First-principles data

compound	symmetry	case	theory	remark	result
Ga₇AlAs₈	#216	platinum-for-aluminum substitution, an ordered alloy	DD-RSH-CAM	-	ZPL position for electron capture by a center of charge 0 0.94 eV; relaxation energy for electron capture in charge state 0 0.11 eV; ⟨ħω⟩ (e⁻ capture, initial q = 0) 25 meV; lower-bound estimate of the Huang–Rhys parameter S for electron trapping in charge state 0 4.4; classical barrier for nonradiative electron capture in the 0 charge state 1.54 eV; E_em (radiative e⁻ capture, initial charge 0) 0.83 eV
the reaction Mo(CH2CHCH2)Cp(CO)2* + O* → MoCp(CO)2* + CH2CH(CH2)O* on Mo(111)	-	-	RPBE//rev-vdW-DF2	a lower path, on which other bonds change too, may exist; the barrier may be far too high, as the path may not begin at the reactant's lowest pose; only an estimate, as no saddle converged	E_a relative to separately adsorbed reactants 1.12 eV
gas-phase dissociative electron attachment e⁻ + Mg(NHMe)(NEtMe) → Mg(NHMe) + NEtMe⁻	-	-	CCSD(T)//ωB97X-D3(BJ)	not checked against measurements	reaction threshold energy from thermochemistry at 0 K 2.42 eV
the gas-phase silylation Pt(CH3)2(CO)2 + Si2H6 → Pt(SiH3)(CH3)(CO)2 + SiH3CH3	-	-	ωB97X-D3(BJ)	-	entropy of the singlet transition state for step 2 of 2 relative to the separated reactants at 298 K and 1 bar -183.0 J/(mol K); change in zero-point energy from the free reactants to the transition state of step 2 of 2 on the singlet surface 9.1 kJ mol⁻¹